Computed values

1. NiAs-type TiAs [P63/mmc], Fe substituting for Ti, under -0.8% of biaxial strain in the (0001) plane, 1 in 18: r²SCAN mean density of states in a window of roughly ±0.4 eV centred on EF 0.690 states/eV per atom, spin polarization near EF -4.37 %, total spin moment ms of the cell 3.378 μ_B, highest spin magnetic moment among all atomic sites 2.801 μ_B
2. cubic Al [Fm-3m, No. 225], neutral interstitial Al, 27-atom cell: GGA-PBE (remark: doubtful: the k-mesh, or the interpolation on it, may be too coarse) mean density of states in a window of roughly ±0.4 eV centred on EF 0.463 states/eV per atom
3. Ta2Ga3 [P4/m], (100) surface, 15.8 Å film: GGA-PBEsol vacuum work function 4.30 eV
4. orthorhombic MgYRu [Cmcm, No. 63]: GGA-PBEsol volume per atom 19.6 A^3/atom